First-principles data

According to r2SCAN, Pd5Ag7 (#12) has a resistivity–mean free path product along the worst axis of 16.8 ×10⁻¹⁶ Ω m². At the r2SCAN level, TaNb6Mo (#65) shows a resistivity–mean free path product along the worst axis of 7.19 ×10⁻¹⁶ Ω m². At the r2SCAN level, Ti8Rh3Pd (#123) shows a resistivity–mean free path product along the worst axis of 33.5 ×10⁻¹⁶ Ω m². At the r2SCAN level, Nb4SiC2S (P-6m2) shows a resistivity–mean free path product along the worst axis of 14.0 ×10⁻¹⁶ Ω m². At the r2SCAN level, ZrTaAu (#129) shows a resistivity–mean free path product along the worst axis of 20.9 ×10⁻¹⁶ Ω m². At the r2SCAN level, Li2Ca3N6 (#51) shows a resistivity–mean free path product along the worst axis of 87.8 ×10⁻¹⁶ Ω m² and a current spin polarization of 6 %. According to r2SCAN, Sr3AuSi2 (#62) has a resistivity–mean free path product along the worst axis of 195 ×10⁻¹⁶ Ω m². At the r2SCAN+rVV10 level, Bi3Te (Pmm2) shows a resistivity–mean free path product along the worst axis of 10.7 ×10⁻¹⁶ Ω m². At the r2SCAN level, LuCuSn (P63mc) shows a resistivity–mean free path product along the worst axis of 112 ×10⁻¹⁶ Ω m². According to r2SCAN, La2RuRh4B4 (#69) has a resistivity–mean free path product along the worst axis of 52.4 ×10⁻¹⁶ Ω m². At the r2SCAN level, ErCd3 (#63) shows a resistivity–mean free path product along the worst axis of 21.7 ×10⁻¹⁶ Ω m². At the r2SCAN+rVV10 level, PdRh2Te6 (#162) shows a resistivity–mean free path product along the worst axis of 23.3 ×10⁻¹⁶ Ω m². At the r2SCAN level, CaLaCu2 (P63/mmc) shows a resistivity–mean free path product along the worst axis of 15.9 ×10⁻¹⁶ Ω m². At the r2SCAN level, Ag4Au2Sn3 (#12) shows a resistivity–mean free path product along the worst axis of 18.2 ×10⁻¹⁶ Ω m². According to r2SCAN, MgZn6Ga6 (#191) has a resistivity–mean free path product along the worst axis of 11.6 ×10⁻¹⁶ Ω m². According to r2SCAN, VNi6Cu2 (P-62m) has a resistivity–mean free path product along the worst axis of 32.1 ×10⁻¹⁶ Ω m². At the r2SCAN level, Sr3ZnAl3Ge2 (P-62m) shows a resistivity–mean free path product along the worst axis of 31.6 ×10⁻¹⁶ Ω m². At the r2SCAN level, EuYIn2 (P4/mmm) shows a resistivity–mean free path product along the worst axis of 24.9 ×10⁻¹⁶ Ω m². At the r2SCAN level, ZnIn3 (#166) shows a resistivity–mean free path product along the worst axis of 10.7 ×10⁻¹⁶ Ω m². According to r2SCAN, Ti3NiPd3As4 (#6) has a resistivity–mean free path product along the worst axis of 198 ×10⁻¹⁶ Ω m². At the r2SCAN level, GeTaS2 (#194) shows a resistivity–mean free path product along the worst axis of 48.7 ×10⁻¹⁶ Ω m². At the r2SCAN+U level, SrLa2Co3O9 (#2) shows a resistivity–mean free path product along the worst axis of 54.5 ×10⁻¹⁶ Ω m² and a current spin polarization of 100 %. At the r2SCAN level, HfZr2TiO (#123) shows a resistivity–mean free path product along the worst axis of 11.1 ×10⁻¹⁶ Ω m² and a current spin polarization of -2 %. At the r2SCAN level, SrPdGeSi2 (#107) shows a resistivity–mean free path product along the worst axis of 23.7 ×10⁻¹⁶ Ω m². At the r2SCAN+rVV10 level, AcTl2O (#129) shows a resistivity–mean free path product along the worst axis of 726 ×10⁻¹⁶ Ω m². According to r2SCAN, Nd5Ni6In11 (#65) has a resistivity–mean free path product along the worst axis of 80.7 ×10⁻¹⁶ Ω m². According to r2SCAN, Zr3Ni8Pt (#160) has a resistivity–mean free path product along the worst axis of 23.5 ×10⁻¹⁶ Ω m². According to r2SCAN, CaAg2Sn (#59) has a resistivity–mean free path product along the worst axis of 43.6 ×10⁻¹⁶ Ω m². At the r2SCAN level, Zr4InGe7 (#119) shows a resistivity–mean free path product along the worst axis of 75.4 ×10⁻¹⁶ Ω m². At the r2SCAN level, MgCo6Ge6 (#71) shows a resistivity–mean free path product along the worst axis of 61.7 ×10⁻¹⁶ Ω m². According to r2SCAN, ScCrRh4Ga2 (#123) has a resistivity–mean free path product along the worst axis of 41.8 ×10⁻¹⁶ Ω m². According to r2SCAN, Sc5HfRh6 (#65) has a resistivity–mean free path product along the worst axis of 13.7 ×10⁻¹⁶ Ω m².